When scandium copper oxide (Sc3CuO) (R-3c, rhombohedral) is calculated with r²SCAN+rVV10, the mean surface energy of the equilibrium shape is 1.837 J/m², the share of the equilibrium shape on its main form of face is 22 %, the flatness of the equilibrium shape is 1, the elongation of the equilibrium shape is 1, the sphericity of the equilibrium shape is 0.97 and the formation energy of a 5 nm particle is -1.280 eV per atom.
We ran r2SCAN on zirconium osmium oxide (Zr3OsO) (Cmcm, orthorhombic) and found that its mean surface energy of the equilibrium shape is 1.79 J/m², its share of the equilibrium shape on its main form of face is 22 %, its flatness of the equilibrium shape is 1.2, its elongation of the equilibrium shape is 1.03, its sphericity of the equilibrium shape is 0.94 and its formation energy of a 5 nm particle is -1.181 eV per atom.
When Ba2Zn3Ga5 intermetallic (P-4m2, tetragonal) is calculated with r²SCAN+rVV10, the mean surface energy of the equilibrium shape is 0.967 J/m², the share of the equilibrium shape on its main form of face is 32 %, the flatness of the equilibrium shape is 1, the elongation of the equilibrium shape is 1, the sphericity of the equilibrium shape is 0.96 and the formation energy of a 5 nm particle is -0.269 eV per atom.
When Ti2Ag intermetallic (I4/mmm, tetragonal) (face: (0 0 1)) is calculated with r2SCAN, the mean surface energy of the equilibrium shape is 1.85 J/m², the share of the equilibrium shape on its main form of face is 28 %, the flatness of the equilibrium shape is 1.32, the elongation of the equilibrium shape is 1, the sphericity of the equilibrium shape is 0.95 and the formation energy of a 5 nm particle is 0.205 eV per atom.
We ran r²SCAN+rVV10 on B2 ScCu (Pm-3m) and found that its mean surface energy of the equilibrium shape is 1.648 J/m², its share of the equilibrium shape on its main form of face is 57 %, its flatness of the equilibrium shape is 1, its elongation of the equilibrium shape is 1, its sphericity of the equilibrium shape is 0.96 and its formation energy of a 5 nm particle is -0.047 eV per atom.
When scandium gallium antimonide (Sc10Ga3Sb3) (Pmm2, orthorhombic) is calculated with r2SCAN, the mean surface energy of the equilibrium shape is 1.30 J/m², the share of the equilibrium shape on its main form of face is 24 %, the flatness of the equilibrium shape is 1.196, the elongation of the equilibrium shape is 1.02, the sphericity of the equilibrium shape is 0.96 and the formation energy of a 5 nm particle is -0.587 eV per atom.
We ran r²SCAN+rVV10 on yttrium zirconium nitride (YZr4N6) (C2/m, monoclinic) and found that its mean surface energy of the equilibrium shape is 1.429 J/m², its share of the equilibrium shape on its main form of face is 56 %, its flatness of the equilibrium shape is 1.21, its elongation of the equilibrium shape is 1.03, its sphericity of the equilibrium shape is 0.83 and its formation energy of a 5 nm particle is -1.691 eV per atom.
When hafnium zirconium nitride (HfZr2N) (C222_1, orthorhombic) is calculated with r2SCAN, the mean surface energy of the equilibrium shape is 2.06 J/m², the flatness of the equilibrium shape is 1.039, the elongation of the equilibrium shape is 1.08, the sphericity of the equilibrium shape is 0.95 and the formation energy of a 5 nm particle is -0.752 eV per atom.
We ran r2SCAN on mercury antimonide (HgSb2) (P-3m1, trigonal) (remark: with most of the surface rearranged) and found that its mean surface energy of the equilibrium shape is 0.26 J/m², its share of the equilibrium shape on its main form of face is 39 %, its flatness of the equilibrium shape is 1.24, its elongation of the equilibrium shape is 1, its sphericity of the equilibrium shape is 0.95 and its formation energy of a 5 nm particle is 0.101 eV per atom.
We ran r²SCAN+rVV10 on AuGeTe (Pca2_1, orthorhombic) and found that its mean surface energy of the equilibrium shape is 0.49 J/m², its share of the equilibrium shape on its main form of face is 42 %, its flatness of the equilibrium shape is 1.394, its elongation of the equilibrium shape is 1.05, its sphericity of the equilibrium shape is 0.84 and its formation energy of a 5 nm particle is 0.072 eV per atom.
When sodium tantalum nitride (NaTa3N5) (Cmcm, orthorhombic) is calculated with PBEsol, the mean surface energy of the equilibrium shape is 1.153 J/m², the share of the equilibrium shape on its main form of face is 30 %, the flatness of the equilibrium shape is 1.23, the elongation of the equilibrium shape is 1.15, the sphericity of the equilibrium shape is 0.90 and the formation energy of a 5 nm particle is -0.960 eV per atom.
When Ti5NbC3 (C2/m) is calculated with r2SCAN, the mean surface energy of the equilibrium shape is 2.079 J/m², the flatness of the equilibrium shape is 1.26, the elongation of the equilibrium shape is 1, the sphericity of the equilibrium shape is 0.86 and the formation energy of a 5 nm particle is -0.448 eV per atom.
We ran r²SCAN+rVV10 on Sc4BSe3 (R-3m) (remark: with most of the surface rearranged) and found that its mean surface energy of the equilibrium shape is 0.778 J/m², its share of the equilibrium shape on its main form of face is 80 %, its flatness of the equilibrium shape is 1, its elongation of the equilibrium shape is 1.28, its sphericity of the equilibrium shape is 0.84 and its formation energy of a 5 nm particle is -1.347 eV per atom.
When scandium hafnium nitride (Sc2HfN3) (C2/m, monoclinic) is calculated with r²SCAN+rVV10, the mean surface energy of the equilibrium shape is 1.79 J/m², the flatness of the equilibrium shape is 1, the elongation of the equilibrium shape is 1, the sphericity of the equilibrium shape is 0.81 and the formation energy of a 5 nm particle is -2.058 eV per atom.
We ran r2SCAN on Nb4W2Mo3 (P-3m1) and found that its mean surface energy of the equilibrium shape is 2.99 J/m² and its formation energy of a 5 nm particle is 0.272 eV per atom.
When H-phase Ti2AlC is calculated with r2SCAN, the mean surface energy of the equilibrium shape is 2.20 J/m², the share of the equilibrium shape on its main form of face is 40 %, the flatness of the equilibrium shape is 1, the elongation of the equilibrium shape is 1.09, the sphericity of the equilibrium shape is 0.93 and the formation energy of a 5 nm particle is -0.546 eV per atom.